La₂Pd₂PBiO₂ [P4mm, No. 99] (at 10 GPa) was studied in OFR2, where its average DOS within approximately ±0.2 eV of the Fermi level equals 0.422 states/eV per atom.
ordered Nb₀.₄Ta₀.₆ [C2/m, No. 12] was studied in hybrid DFT (HSE06), where its average DOS within approximately ±0.2 eV of the Fermi level equals 1.099 states/eV per atom.
LaAuZn₂Sn [I4mm, No. 107] (on the lattice of SrAuZn2Sn) was studied in vdW-DF3-opt1, where its average DOS within approximately ±0.2 eV of the Fermi level equals 0.417 states/eV per atom.
TiAuZn₄ [P6/mmm, No. 191] was studied in r2SCAN+SOC, where its average DOS within approximately ±0.2 eV of the Fermi level equals 0.483 states/eV per atom.